DFT results

When the reaction B-O + H2O → B-OH + H-O of one molecule with one B-O bond in borophosphosilicate glass (BPSG) with 3 B and 2 P atoms per 14 Si atoms (Si$_{28}$B$_6$P$_4$O$_{75}$ cell) (at one 1.37 Å bond picked for a low transition state, with the attacked B bonded to 3 O, and the leaving O to 1 B and 1 Si at an angle of 123° to the bond, with the molecule beside it, before it reacts) is calculated with r2SCAN+rVV10 (remark: the glass is a bond-switching model), the distance from the attacked B to the leaving O is 1.43 Å, the distance from the attacked B to the molecule's O is 1.52 Å, the distance from the molecule's O to the transferred H is 1.01 Å and the distance from the leaving O to the transferred H is 2.93 Å. We ran r2SCAN+rVV10 on the reaction B-O + H2O → B-OH + H-O of one molecule with one B-O bond in B-doped silica glass with B/Si = 4/15 (simulated as Si$_{30}$B$_8$O$_{72}$) (at one 1.37 Å bond picked for a low product, with the attacked B bonded to 3 O, and the leaving O to 2 B at an angle of 130° to the bond, in the product) (remark: the glass is a bond-switching model) and found that its distance from the attacked B to the leaving O is 3.86 Å, its distance from the attacked B to the molecule's O is 1.36 Å, its distance from the molecule's O to the transferred H is 3.03 Å and its distance from the leaving O to the transferred H is 0.97 Å.